DFT results

- CaCo$_{2}$SiP in Fmm2, orthorhombic: PBEsol+DMFT maximum long-time d-shell magnetic moment in the paramagnetic phase 0.170 μB, largest instantaneous d-shell magnetic moment 1.361 μB, effective mass enhancement 1.322
- Hf$_{2}$V$_{4}$CN$_{5}$ in P3m1, trigonal: PBEsol+DMFT maximum long-time d-shell magnetic moment in the paramagnetic phase 0.733 μB, largest instantaneous d-shell magnetic moment 1.907 μB, effective mass enhancement 1.613
- MgRuO4 in P2/c: PBEsol+DMFT maximum long-time d-shell magnetic moment in the paramagnetic phase 0.685 μB, largest instantaneous d-shell magnetic moment 1.819 μB, effective mass enhancement 1.542
- Ti$_{4}$InN$_{2}$S in P$\bar{6}$m2, hexagonal: PBEsol+DMFT maximum long-time d-shell magnetic moment in the paramagnetic phase 0.122 μB, largest instantaneous d-shell magnetic moment 1.554 μB, effective mass enhancement 1.204
- RuSn$_{2}$ in I4/mcm, tetragonal, biaxially strained by -2% in the (110) plane: PBEsol+DMFT maximum long-time d-shell magnetic moment in the paramagnetic phase 0.138 μB, largest instantaneous d-shell magnetic moment 1.451 μB, effective mass enhancement 1.150
- Fe2Sb2O7 in C2/m: PBEsol+DMFT (remark: not the ground state) maximum long-time d-shell magnetic moment in the paramagnetic phase 3.855 μB, largest instantaneous d-shell magnetic moment 3.884 μB
- hexagonal MnCoGe, under uniaxial strain of +3% in the [11$\bar{2}$0] direction: PBEsol+DMFT maximum long-time d-shell magnetic moment in the paramagnetic phase 3.169 μB, largest instantaneous d-shell magnetic moment 3.405 μB
- MoRu2 in I4/mmm: PBEsol+DMFT maximum long-time d-shell magnetic moment in the paramagnetic phase 0.143 μB, largest instantaneous d-shell magnetic moment 1.769 μB, effective mass enhancement 1.196
- 3R-NbS2 in R3m, -1% biaxial strain in the (0001) plane: PBEsol+DMFT maximum long-time d-shell magnetic moment in the paramagnetic phase 0.244 μB, largest instantaneous d-shell magnetic moment 1.689 μB, effective mass enhancement 1.167
- WPdPt in Cmcm, orthorhombic, biaxially strained by +3.6% in the (100) plane: PBEsol+DMFT maximum long-time d-shell magnetic moment in the paramagnetic phase 0.018 μB, largest instantaneous d-shell magnetic moment 0.794 μB, effective mass enhancement 1.017
- Zr$_{3}$MnO in Pm$\bar{3}$m, cubic: PBEsol+DMFT maximum long-time d-shell magnetic moment in the paramagnetic phase 3.592 μB, largest instantaneous d-shell magnetic moment 3.745 μB
- Hf$_{2}$Ni in I4/mcm, tetragonal: PBEsol+DMFT maximum long-time d-shell magnetic moment in the paramagnetic phase 0.034 μB, largest instantaneous d-shell magnetic moment 1.043 μB, effective mass enhancement 1.043
- NbO in Pm$\bar{3}$m, cubic, +1% strain along the [111] axis, no transverse cell relaxation: PBEsol+DMFT maximum long-time d-shell magnetic moment in the paramagnetic phase 0.109 μB, largest instantaneous d-shell magnetic moment 1.583 μB, effective mass enhancement 1.133
- Mo$_{3}$In in Pm$\bar{3}$n, cubic: PBEsol+DMFT maximum long-time d-shell magnetic moment in the paramagnetic phase 0.072 μB, largest instantaneous d-shell magnetic moment 1.782 μB, effective mass enhancement 1.123
- TaNi$_{6}$Al in P4/mmm, tetragonal: PBEsol+DMFT maximum long-time d-shell magnetic moment in the paramagnetic phase 0.034 μB, largest instantaneous d-shell magnetic moment 1.030 μB, effective mass enhancement 1.233
- BaLaPd$_{2}$Ga$_{2}$ in P$\bar{3}$m1, trigonal: PBEsol+DMFT maximum long-time d-shell magnetic moment in the paramagnetic phase 0.000 μB, largest instantaneous d-shell magnetic moment 0.690 μB, effective mass enhancement 1.005
- PtNi in R$\bar{3}$m, rhombohedral, biaxially strained by -0.5% in the (11$\bar{2}$0) plane: PBEsol+DMFT maximum long-time d-shell magnetic moment in the paramagnetic phase 0.507 μB, largest instantaneous d-shell magnetic moment 1.054 μB, effective mass enhancement 2.310
- SnTiSe$_{2}$Te$_{2}$ in P2/m, monoclinic: PBEsol+DMFT maximum long-time d-shell magnetic moment in the paramagnetic phase 0.097 μB, largest instantaneous d-shell magnetic moment 1.502 μB, effective mass enhancement 1.061
- Pb$_{2}$CuS$_{3}$ in Immm, orthorhombic: PBEsol+DMFT maximum long-time d-shell magnetic moment in the paramagnetic phase 0.014 μB, largest instantaneous d-shell magnetic moment 0.469 μB, effective mass enhancement 1.007
- CrTiAs2 in P-3m1: PBEsol+DMFT maximum long-time d-shell magnetic moment in the paramagnetic phase 3.023 μB, largest instantaneous d-shell magnetic moment 3.327 μB
- C40 CrSi$_{2}$ in P6$_{2}$22, hexagonal, at 5 GPa: PBEsol+DMFT maximum long-time d-shell magnetic moment in the paramagnetic phase 0.051 μB, largest instantaneous d-shell magnetic moment 1.796 μB
- CuSeO3 in P-1: PBEsol+DMFT (remark: not the ground state) maximum long-time d-shell magnetic moment in the paramagnetic phase 0.913 μB, largest instantaneous d-shell magnetic moment 0.967 μB
- TiAlGe in P$\bar{6}$2m, hexagonal: PBEsol+DMFT maximum long-time d-shell magnetic moment in the paramagnetic phase 0.282 μB, largest instantaneous d-shell magnetic moment 1.685 μB, effective mass enhancement 1.242
- CaCo$_{2}$SiSb in I4mm, tetragonal, biaxially strained by +2.4% in the (001) plane: PBEsol+DMFT maximum long-time d-shell magnetic moment in the paramagnetic phase 0.251 μB, largest instantaneous d-shell magnetic moment 1.380 μB, effective mass enhancement 1.448